3C-carborundum, Ta substituting for Si, charge +1, no free-carrier scattering by r²SCAN + T-matrix and Boltzmann transport (remark: this method missed its lab check on dopants that give free carriers; the defect's scattering is probably a little low) -> κ_lat(300 K) at a defect concentration of 1×10¹⁷ cm⁻³ 498 W/(m·K), lattice component of the thermal conductivity at 300 K with 1 × 10¹⁸ defects per cm³ 461 W/(m·K), phonon contribution to the thermal conductivity at 300 K with 1 × 10¹⁹ defects per cm³ 354 W/(m·K), phonon thermal conductivity at 300 K and a defect density of 1 × 10²⁰ cm⁻³ 166 W/(m·K)